{"formula": "trigonal Ga3AsSb2", "sg": "P3m1", "case": "neutral Cu_i, 24 atoms per supercell", "xc": "optB88-vdW", "density of states within about 0.4 eV of the Fermi level [states/eV per atom]": 0.120}